- A15 V3Ir [Pm-3n], Pt substituting for Ir, 1 in 8: HSE06 density of states within about 0.4 eV of the Fermi level 0.464 states/eV per atom
- Ga3Al2PAs4 [P1], Te substituting for As (site 4 of 4), 1 in 12: PBEsol substitution energy 1.1 eV
- Nb$_2$MnS$_4$Se$_2$ [P3m1], Nb-site Zr ($\mathrm{Zr_{Nb}}$) (site 2 of 2), 1 in every 8 substituted: PBEsol+DMFT (remark: not the ground state) largest lasting moment of a d shell in the paramagnet 2.935 μB, largest instantaneous moment of a d shell 3.228 μB
- Ru$_3$NbTaTi [P4mm], neutral antisite Ta on the Ti sublattice ($\mathrm{Ta_{Ti}}$), relative to the pure elements, supercell of 24 atoms: PBEsol formation energy 0.9 eV
- InGeI$_3$ [Cmcm]: vdW-DF3-opt1 calculated smallest direct gap 1.694 eV
- Ni$_2$PdPt$_2$Fe$_5$ [P4/mmm], (110) facet, film thickness 5.6 Å: HSE06 work function 4.6 eV
- lacunar spinel V$_4$GeSe$_8$ [F-43m], (001) facet, film thickness 10.0 Å: PBEsol density of states within about 0.2 eV of the Fermi level 0.478 states/eV per atom, spin polarisation near the Fermi level -8.30 %, largest spin moment on one atom 1.080 μB
- Ag2SiSeTe2 [Cmc21], (010) surface, 7.4 Å film: r²SCAN electron affinity 4.1 eV
- Sr2Pb4TeSe5 [C2/m]: vdW-DF3-opt2 (remark: doubtful: it includes the strain energy of another functional's geometry) formation energy -1.0 eV/atom
- La$_4$GeAsS$_2$ [P2/m], neutral As vacancy ($\mathrm{V_{As}}$), cell size N$_{atoms}$ = 32: PBEsol density of states within about 0.4 eV of the Fermi level 0.455 states/eV per atom
- ilmenite-type ZnSiO$_3$, Si-site Cu ($\mathrm{Cu_{Si}}$), 1 in every 8 substituted: r²SCAN lattice constant a 4.778 Å, lattice constant c 13.75 Å, mean distance from the doped site to its 6 nearest neighbours 1.923 Å, change in volume per atom 1.102 %
- AlGa$_2$AsSe$_3$ [Cm], Al-site Sn ($\mathrm{Sn_{Al}}$), 1 in every 6 substituted: PBEsol (remark: doubtful) substitution energy 1.8 eV
- SnTiBa$_2$O$_6$ [Pmm2], O-site H ($\mathrm{H_{O}}$) (site 2 of 5), 4.17% H-doped: r²SCAN (remark: doubtful: the moment doesn't fit the electron count, so bands are partly filled on this k-mesh) net spin moment of the cell 0.700 μB, largest spin moment on one atom 0.215 μB
- Ti$_2$Zr$_5$N$_7$ [R-3m]: r²SCAN+SOC (remark: doubtful: it includes the strain energy of another functional's geometry) formation energy -1.9 eV/atom
- Ni$_3$Co$_3$W$_2$ [R32]: PBEsol+DMFT calculated band gap 0.0 eV
- RbSe [P31m], Rb-site Cs ($\mathrm{Cs_{Rb}}$) (site 1 of 2), 1 in every 18 substituted: r²SCAN lattice constant a 9.388 Å, lattice constant c 6.248 Å, mean distance from the doped site to its 6 nearest neighbours 3.559 Å, change in volume per atom 0.849 %